DFT results

compound & space group & method & result \\
\hline
rhombohedral Al1 Cu1 Ir1 Ni1 & R3m, no. 160 & SevenNet-l3i5 (machine-learned potential) & heat of formation -0.22 eV atom⁻¹ \\
Sr2HfZrO6 & P4/mmm & DFT (PBEsol) & atomic volume 13.9 Å³ per atom \\